DFT results

Q: What does DFT-r2SCAN give for MgPd₅Te (P4/mmm)?
A: The bulk modulus is 135 GPa.